Computed values

| formula | space group | functional | formation energy [eV/atom] |
|---|---|---|---|
| Zr4Co2Ga5 | P2/m | DFT-r2SCAN | -0.5 |
| LiRhPdIn | F-43m | DFT-r2SCAN | -0.5 |
| MgAg6Zn8 | R-3 | DFT-r2SCAN | 0.0 |
| HfNiPdZn | I-4m2 | DFT-r2SCAN | -0.5 |
| C14H12F2N6O2S | P-1 | r2SCAN+rVV10 | -0.2 |
| ludwigite-type Ni2MnO2(BO3) | - | r2SCAN+U | -1.9 |
| Ba2InTcO6 | Fm-3m | DFT-r2SCAN | -2.4 |
| Pd8Bi2S | Immm | DFT-r2SCAN | -0.2 |
| BaCa2Zn2Ge2 | R-3m | DFT-r2SCAN | -0.5 |
| Pu2Si2O7 | C2/m | DFT-r2SCAN | -3.3 |
| Ba4Bi3ZnO12 | Im-3m | DFT-r2SCAN | -2.0 |
| SrFeO2Br | C2/m | r2SCAN+U | -2.2 |
| Nb6AlSn | Amm2 | DFT-r2SCAN | -0.2 |
| FePdBr5 | C2/c | r2SCAN+U+rVV10 | -0.4 |
| NdSm3Cu2O8 | P4mm | DFT-r2SCAN | -2.9 |
| FrRb2Ag3As2 | R-3m | r2SCAN+rVV10 | -0.4 |